| formula | symmetry | method | ΔEf [eV per atom] |
|---|---|---|---|
| tetragonal CuGaHg2Te4 | #121 | DFT-r2SCAN | -0.26 |
| monoclinic BBa2SbSe5 | #8 | r2SCAN+rVV10 | -1.20 |